Calculated properties

Formula & System & Theory & Remark & m*$_e$,opt [m_0] & Unscreened Drude plasma energy [eV] \\
\hline
3C-SiC crystal (F-43m) with 1.5×10²¹ sulfur atoms per cubic centimeter incorporated on 3.12% of its carbon sites & neutral dopants arranged periodically, fixed undoped r2SCAN cell, without spin-orbit interaction & TASK on r2SCAN geometries & the same calculation in HSE06 missed its lab check; the mass is rough, as the band is strongly mixed & 0.385 & 3.29 \\
InAlP2 (P-4m2) with Si on 12.5% of the Al sites (1.4×10²¹ cm⁻³) & ordered alloy, periodic array of neutral dopants, at the undoped r2SCAN lattice, no spin-orbit coupling & LAK on r2SCAN geometries & the same calculation in HSE06 missed its lab check; the sampled k-points may miss some valleys & 0.524 & 1.89 \\
cubic BN (F-43m) containing 5.3×10²¹ cm⁻³ substitutional O on N sites (6.25% site fraction) & neutral dopants arranged periodically, fixed undoped r2SCAN cell, without spin-orbit interaction & TASK on r2SCAN geometries & the same calculation in HSE06 missed its lab check; the mass is rough, as the band is strongly mixed & 0.452 & 4.02 \\
3C-SiC (F-43m) with Se on 1.56% of the C sites (7.6×10²⁰ cm⁻³) & periodic array of neutral dopants, at the undoped r2SCAN lattice, no spin-orbit coupling & DFT (r2SCAN) & the same calculation in HSE06 missed its lab check & 0.370 & 2.37 \\